Computed values

ZnIn$_2$Se$_4$ (P$\bar{4}$2m), -1% isotropic strain within the (001) plane by GW (G0W0@r2SCAN) => theoretical energy gap 2.07 eV [lab value: unstrained ZnIn2Se4 (phase not stated): band gap = 1.82 eV (single crystal, photoelectric measurements)]
InSbS$_3$ (C2/m), -1% isotropic strain within the (100) plane by DD-RSH-CAM => theoretical energy gap 1.78 eV
Y$_2$S$_2$Te (Immm) by RS-DDH => theoretical energy gap 2.84 eV
NaSrAlH$_6$ (F$\bar{4}$3m) by DD-r2SCANH => theoretical energy gap 4.88 eV
W$_2$IrRh (P4/mmm) by PBEsol+DMFT => theoretical energy gap 0.00 eV
TaGe2 (P6222), at 5 GPa by DFT-HSE06 => theoretical energy gap 0.00 eV [lab value: TaGe2 (C40, P6222) at ambient pressure: band gap = 0 eV (a metal, no gap)]
wurtzite BP (P6$_3$mc) by HISS => theoretical energy gap 2.05 eV [lab value: BP (adamantine, F-43m): band gap = 2.0 eV (300 K)]
TiGa$_2$Al (I$\bar{4}$m2), in the ZrGa$_2$Al lattice by HSE03+SOC => theoretical energy gap 0.00 eV